Within r2SCAN, LiGe2O2(AsO4) (C2/c) is found to have an electrons per atom (filled shells, Ge 4s) of 0.5, a band centre from the valence band top (filled shells, Ge 4s) of -8.40 eV, an electrons per atom (filled shells, Ge 4p) of 1.0, a band centre from the valence band top (filled shells, Ge 4p) of -5.25 eV, an electrons per atom (filled shells, As 4s) of 1.5 and a band centre from the valence band top (filled shells, As 4s) of -7.16 eV. langasite-type SnGa₅La₃O₁₄ was studied in r²SCAN shifted to the HSE06 gap, where its onset of direct absorption at 1 per μm equals 5.28 eV, its calculated onset above band gap equals 0.10 eV, its onset of direct absorption at 10 per μm equals 5.93 eV, its direct absorption at 589 nm equals 0.00 per μm and its efficiency of an ideal solar cell 0.5 μm thick by direct absorption equals 0.0 %.